Computed values

r²SCAN gives Fe$_{7}$Co$_{10}$SnGe$_{2}$ (I4/mmm, tetragonal) a crystallographic density D$_{x}$ of 8.68 g/cm³, an energy relative to competing phases of 23 meV atom⁻¹, a cohesive energy of the solid of 4.72 eV atom⁻¹ and a density of states at the Fermi level of 0.24 per eV per atom.
r²SCAN predicts that Ag$_{2}$HfSiO$_{5}$ (P2$_{1}$/c, monoclinic) has a crystallographic density D$_{x}$ of 7.33 g/cm³, an energy relative to competing phases of 43 meV atom⁻¹ and a cohesive energy of the solid of 5.75 eV atom⁻¹.
r2SCAN+rVV10 gives Co2RhSb3 (Pmn21) a crystallographic density D$_{x}$ of 8.55 g/cm³, an energy relative to competing phases of 97 meV atom⁻¹, a cohesive energy of the solid of 4.23 eV atom⁻¹ and a density of states at the Fermi level of 0.42 per eV per atom.
r2SCAN+rVV10 predicts that HgBe$_{4}$Se$_{5}$ (I-4, tetragonal) has a crystallographic density D$_{x}$ of 5.54 g/cm³, an energy relative to competing phases of 35 meV atom⁻¹ and a cohesive energy of the solid of 3.75 eV atom⁻¹.
r2SCAN+U gives theta-Al$_{2}$O$_{3}$ a crystallographic density D$_{x}$ of 3.62 g/cm³. Measurements on it find a density of 3.56 g/cm³ (θ, 293 K).
r²SCAN predicts that NiAl3Ge3 (Cmcm) has a crystallographic density D$_{x}$ of 4.53 g/cm³, an energy relative to competing phases of 80 meV atom⁻¹, a cohesive energy of the solid of 4.02 eV atom⁻¹ and a density of states at the Fermi level of 0.23 per eV per atom.
r²SCAN gives La$_{5}$Si$_{3}$O (I4/mcm, tetragonal) a crystallographic density D$_{x}$ of 5.62 g/cm³, an energy relative to competing phases of 18 meV atom⁻¹, a cohesive energy of the solid of 5.32 eV atom⁻¹ and a density of states at the Fermi level of 0.68 per eV per atom.
r²SCAN predicts that KNb$_{2}$Fe$_{4}$P$_{4}$ (I4/mmm, tetragonal) has a crystallographic density D$_{x}$ of 5.50 g/cm³, an energy relative to competing phases of 60 meV atom⁻¹, a cohesive energy of the solid of 4.76 eV atom⁻¹ and a density of states at the Fermi level of 0.33 per eV per atom.